| Formula | Symmetry | Case | Theory | HSE06 conduction band offset relative to silicon [eV] | Hole barrier height from Si (HSE06) [eV] | HSE06 limiting injection barrier from Si [eV] |
|---|---|---|---|---|---|---|
| cadmium dichloride (CdCl₂) | #12 | (201) facet, against: Si | band alignment (HSE06, as a correction to r²SCAN+rVV10) | -0.59 | 3.87 | -0.59 |